Crystal	Symmetry	Case	Theory	Remark	Result
TaAu	#129	-	BEEF-vdW	-	mean Fermi velocity 4.931 10⁵ m/s
In2AlSb3	#36	-	DFT (PBEsol)	without LO-TO splitting	top optical phonon 301 cm-1
NbAg4	#87	-	DFT (r2SCAN)	without LO-TO splitting	top optical phonon 180 cm-1
Al3GaSb2Bi2	Fmm2	-1% uniaxial strain along [010]	DFT (r2SCAN)	-	theoretical band gap 0.48 eV
Ga5As3Sb2	I-4m2	-	DFT (PBEsol)	-	lowest optical phonon at the zone centre (negative if imaginary) 44.78 cm⁻¹; mean lattice thermal conductivity at 300 K 16.59 W/(m K); lattice thermal conductivity across the c axis at 300 K 18.87 W/(m K); mean lattice thermal conductivity at 300 K with a single isotope of each element 16.87 W/(m K)
Cs2ZrCl4Br2	#12	-	DFT (r2SCAN)	-	lowest optical phonon at the zone centre (negative if imaginary) 34.86 cm⁻¹; mean electronic relative permittivity 3.027; long-wavelength refractive index (mean over directions) 1.740
Rh4Sn3Pb5	P-43m	+2.4% uniaxial strain along [110]	DFT (PBEsol)	-	volume 22.9 Å³/atom
Cr3Si-type Mo3Pt	-	-	optB86b-vdW	-	density of states within about 0.4 eV of the Fermi level 1.032 states/eV per atom